CaPd2Zn2 in P4/mbm, In substituting for Pd, 1 in 12 by DFT-r2SCAN (remark: doubtful) → substitutional energy 1.50 eV
T′-lanthanum cuprate in I4/mmm by HSE12s → density of states within about 0.4 eV of the Fermi energy 0.089 states/eV per atom
LaAg2Zn in R-3m by PET-OMAD-S (machine-learned potential) → lowest zone-center optical phonon frequency (negative if imaginary) 51.26 cm⁻¹
potassium hexafluoronickelate(IV) (K2NiF6) in Fm-3m, (1 1 0) slab, 11.4 Å thin film by DFT-r2SCAN → electron affinity χ 6.35 eV
HfZrSn2Se8 in P-3m1, I at the Se position (I_{Se}) (site 2 of 4), site fraction 1/24 by DFT (LDA) (remark: doubtful) → total spin magnetic moment of the cell 0.001 μ_B, largest single-site spin moment (m_max) 0.000 μ_B
BaCaSnAsP in Cmc21 by DFT-HSE06 → volume per atom 29.5 Å³ per atom
InGa2Sn(1 0 1) surface in P4/nmm, 4.1 Å thin film by DFT-PBEsol → work function 4.30 eV
RbLaSe2(11-20) surface in R-3m, 4.4 Å thin film by HSEsol → calculated energy band gap 3.50 eV
Fe3Pt6MnNi2 in C2/m by DFT (LDA) (remark: not the ground state; doubtful: it includes the strain energy of another functional's geometry) → ΔH_f -0.10 eV/atom
ScHfIr2, (100)-oriented film, ~9 Å thick ({110} of the parent cubic lattice), outermost Ir replaced by Rh by DFT-PBEsol → average nearest-neighbor distance 2.718 Å, thickness between the outermost atoms 6.959 Å, nearest-neighbour distance from a substitution site to the rest of the slab 2.629 Å
Ta3Mo4Cr(1 1 0) surface in P4/mmm, 4.5 Å thin film by HSEsol → calculated energy band gap 0.00 eV
Hf3AlN in Cmcm by DFT-HSE06 → density of states within about 0.4 eV of the Fermi energy 0.380 states/eV per atom
BaSr3Zn2 in C2/m, (110) surface, 12.8 Å film by HSEsol (remark: doubtful: it includes the strain energy of another functional's geometry) → E_surf 0.53 J/m²
Y3C, (11-20)-oriented film, around 7 Å in thickness by HISS+SOC → work function 2.77 eV
Li5CuO4(1 0 0) surface in P-1, 9.9 Å thin film by HISS → calculated energy band gap 3.47 eV
CaPtAuAl2 in P4/nmm, (100) surface, 8.6 Å film by optB88-vdW (remark: doubtful) → density of states within about 0.2 eV of the Fermi energy 0.589 states/eV per atom
AuGaSe2(0 1 0) surface in Pna21, 4.3 Å thin film by SevenNet-0+D3(BJ) (machine-learned potential) → E_surf 0.18 J/m²
Ru5Ni3(11-20) surface in P3m1, 4.0 Å thin film by DFT-PBEsol → average nearest-neighbor distance 2.386 Å, height difference between the highest and lowest nuclei in the film 2.493 Å, min. internuclear distance 2.265 Å
W4S7Te in Pm, Se at the S position (Se_{S}) (site 7 of 7), site fraction 1/28 by r2SCAN+D3(BJ) → substitutional energy 0.56 eV
NiAg2Zn5 in I4/mmm, neutral vacant Zn site (Va_{Zn}) (12-fold site), 32-atom supercell, referenced to the pure elements by DFT-r2SCAN → E_form 0.08 eV
Ag7Cu2 in R-3, neutral native Cu interstitial (Cu_{i}), 36 atoms per supercell by DFT-HSE06 (remark: doubtful) → density of states within about 0.4 eV of the Fermi energy 0.202 states/eV per atom
Ta3AlB8 in P6/mmm, neutral Ta-on-Al antisite, 48-atom cell, from the pure elements by DFT-r2SCAN → E_form -1.53 eV
Y2CoNi3Si2Ge2 in I212121 by DFT-r2SCAN → magnetic moment per atom 0.11 μ_B/atom
RbBe4As3 in P4/mmm, neutral Be-on-As antisite (Be_{As}) (8-fold site), 64-atom supercell, referenced to the pure elements by r2SCAN+D3(BJ)-ATM (remark: doubtful) → E_form 2.59 eV